Within r²SCAN, Ga16As15N (space group I-43m) is found to have a net magnetic moment μ of 0.0 Bohr magnetons per atom. P4S3 (space group Pnma, no. 62) was studied in r²SCAN+rVV10, where its net magnetic moment μ equals 0.0 Bohr magnetons per atom. Within r²SCAN, La3Y8Cr4ThN20 (space group P422, no. 89) is found to have a net magnetic moment μ of 0.0 Bohr magnetons per atom. Within r²SCAN, Ag2SiO3 (space group C2/c, no. 15) is found to have a net magnetic moment μ of 0.0 Bohr magnetons per atom. Within r²SCAN+rVV10, Y3AgSiSe7 (space group P63, no. 173) is found to have a net magnetic moment μ of 0.0 Bohr magnetons per atom. Cs2CaCl4 (space group Pbam, no. 55) was studied in r²SCAN, where its net magnetic moment μ equals 0.0 Bohr magnetons per atom. LiAu14Zn10In3 (space group P63/mmc) was studied in r²SCAN, where its net magnetic moment μ equals 0.0 Bohr magnetons per atom. Within r²SCAN+U, ZnNiWO6 (space group P42nm, no. 102) is found to have a net magnetic moment μ of 0.0 Bohr magnetons per atom. La3Al2Se7 (space group P3, no. 143) was studied in r²SCAN+rVV10, where its net magnetic moment μ equals 0.0 Bohr magnetons per atom. Within r²SCAN+rVV10, LiAgSiS3 (space group Cc) is found to have a net magnetic moment μ of 0.0 Bohr magnetons per atom. Within r²SCAN, Li2Ca2Mg2Sn2Te7 (space group R-3m, no. 166) is found to have a net magnetic moment μ of 0.0 Bohr magnetons per atom. Within r²SCAN, Ca3ZnGe3 (space group C2/m, no. 12) is found to have a net magnetic moment μ of 0.0 Bohr magnetons per atom. Within r²SCAN+rVV10, RbKCuP (space group Pbcm) is found to have a net magnetic moment μ of 0.0 Bohr magnetons per atom. Within r²SCAN, Y6MoSb2 (space group P-62m, no. 189) is found to have a net magnetic moment μ of 0.1 Bohr magnetons per atom. Within r²SCAN, ScZr2HgB5 (space group P-3m1, no. 164) is found to have a net magnetic moment μ of 0.0 Bohr magnetons per atom. Within r²SCAN+U+rVV10, Bi10MnTe7 (space group P-3m1, no. 164) is found to have a net magnetic moment μ of 0.0 Bohr magnetons per atom. YCu2O4 (space group C2/c, no. 15) was studied in HSE06, where its net magnetic moment μ equals 0.0 Bohr magnetons per atom. Cu2WTe4 (space group I-42m) was studied in r²SCAN+rVV10, where its net magnetic moment μ equals 0.0 Bohr magnetons per atom. AlTiAsO6 (space group P312, no. 149) was studied in HSE06, where its net magnetic moment μ equals 0.0 Bohr magnetons per atom. Within r²SCAN+rVV10, Pt3Ag2Au4 (space group Cm, no. 8) is found to have a net magnetic moment μ of 0.0 Bohr magnetons per atom. Li2MgB4C4 (space group C2/c, no. 15) was studied in r²SCAN+rVV10, where its net magnetic moment μ equals 0.0 Bohr magnetons per atom. Within r²SCAN, Ta2NbN3 (space group Cmcm, no. 63) is found to have a net magnetic moment μ of 0.0 Bohr magnetons per atom. Within PBEsol, Ni4CdGa3Bi (space group P4/nmm) is found to have a net magnetic moment μ of 0.0 Bohr magnetons per atom. CsCa7W8O31F (space group P1, no. 1) was studied in r²SCANh, where its net magnetic moment μ equals 0.0 Bohr magnetons per atom.